Calculated properties

Within TASK on r²SCAN geometries, Ge (Fd-3m) doped with 0.463 at.% substitutional B (2.0×10²⁰ cm⁻³) (periodic array of neutral dopants, at the undoped r2SCAN lattice, no spin-orbit coupling, conduction band edge taken at L) (remark: not checked against measurements) is found to have a dopant scattering potential for holes (rms matrix element times cell volume, between states 0.37 Å⁻¹ apart and 0.16 eV from the band edge) of 46 eV Å³.

The reaction YCl2* + F* + SiCl4(g) → YCl3* + SiFCl3(g) at a top Y atom (originally bonded to 8 F) on YF3(010) slab (1.66 nm² cell) was studied in RPBE//r²SCAN+rVV10 (remark: not checked against measurements), where its reaction energy of the ligand's uptake equals -0.09 eV.

Within LDA, polar orthorhombic (Pca21) Hf0.5Zr0.5O2 ((111) film at +1% biaxial strain, one quasi-random Hf16Zr16O64 cell, uniform polarization reversal through the tetragonal structure) (remark: the same calculation in r2SCAN+rVV10 missed its lab check; real films switch at far lower fields) is found to have an intrinsic coercive field from the path's steepest slope (forward) of 14.0 MV/cm and an intrinsic coercive field from the path's steepest slope (backward) of 13.8 MV/cm.

Within HSE06 on r²SCAN+rVV10 geometries, Y-doped zinc-blende AlN (41.7% of cations replaced) (stress-free, one quasi-random Al28Y20N48 cell) (remark: not checked against measurements) is found to have a highest filled level relative to the wurtzite phase's (aligned at the anions) of 0.07 eV and a lowest empty level relative to the wurtzite phase's (aligned at the anions) of -0.26 eV.

Within PBEsol ΔSCF on r²SCAN+rVV10 geometries, a C atom (in C2H6N; bonded to 3 H and N; one of 2 alike) of reacted ZrCp(NMe2)3 (split into C9H17N2Zr (on O and Zn) and C2H6N (on Ga)) on bare amorphous InGaZnO4 (coverage 0.86 per nm²) (remark: not checked against measurements; one small patch, and a learned potential made the glass; other products may be lower) is found to have a core-level C 1s binding-energy shift (relative to C bonded to 3 H and N in gaseous ZrCp(NMe2)3) of 0.09 eV.

The removal of one surface atom as RuO3(g) on ruthenium (10-10) surface, bare before adsorption, with 6.5 × 10¹⁴ O atoms/cm² adsorbed (0.92 nm² cell) was studied in RPBE//r²SCAN+rVV10 (remark: not checked against measurements; an upper bound; r2SCAN+rVV10's magnetism here may be an artefact), where its removal energy (at the easiest site found, with any ligands taken from the surface) equals 5.89 eV.

Within harmonic transition-state theory on r²SCAN+rVV10//rev-vdW-DF2, MoCl4* → MoCl3* + Cl* on the Mo/N-terminated β-Mo2N(001) surface (remark: the same calculation in rev-vdW-DF2 missed its lab check on barriers; it probably has a faster way to split) is found to have a log10 of the backward rate constant in s⁻¹ (300 °C, per site at unit coverages) of 8.6 and a log10 of the reaction probability per collision from the gas (300 °C) of 0.0.

The reaction HfCl4 → HfCl3* + Cl* on hydroxylated m-ZrO2(-111) surface (4.5 bridging OH/nm²) (1.33 nm² cell) was studied in rev-vdW-DF2//r²SCAN+rVV10 (remark: not checked against measurements; the product is barely a minimum), where its reaction energy (from the separated reactants to the adsorbed products) equals -1.68 eV.

The reaction Mo(MeCp)(CO)2(NO) → Mo(MeCp)(CO)(NO)* + CO (Mo(MeCp)(CO)2(NO) = dicarbonyl(methylcyclopentadienyl)(nitrosyl)molybdenum) at a full inhibitor layer of acetic acid (bound by AcOH + NH2* → C2H3O2* + NH3; 4.3 per nm²) on non-crystalline Si3N4 with 4.3 surface NH2 and 4.3 surface NH per square nanometer (1.16 nm² cell, gas at 10 Pa) was studied in transition-state theory on ωB97M-V//r²SCAN+rVV10 (remark: not checked against measurements; an unconfirmed saddle; its edge-sharing tetrahedra may be unusually reactive; one patch of a glass that a learned potential made; the slab has a lower form; with estimated vibrations), where its log10 of the net rate per site in s⁻¹, ignoring competing reactions (150 °C) equals -19.9, its log10 of the net rate per site in s⁻¹, ignoring competing reactions (250 °C) equals -16.4 and its log10 of the net rate per site in s⁻¹, ignoring competing reactions (350 °C) equals -14.0.

the gas-phase dissociative electron attachment e⁻ + GeH2MeCl → GeH2Me⁻ + Cl was studied in r²SCAN-D4//ωB97X-D3(BJ) (remark: not checked against measurements), where its thermochemical threshold energy at 0 K equals 2.85 eV.

CF4 on 4H-SiC(0001) terminated by one H atom per surface Si atom (coverage 1.02 per nm², intact) was studied in HSE06-D3//r²SCAN+rVV10 (remark: not checked against measurements), where its adsorption energy (negative if bound) equals -0.13 eV.

Within r2SCAN, the MnP-type NiSi(010) / 7 N atoms per nm² / MnP-type NiSi(010) junction (listed from the bottom up, close-packed rows parallel) (remark: this method missed its lab check; an idealized interface) is found to have a work of separation (at the weakest cut) of 2.32 J/m².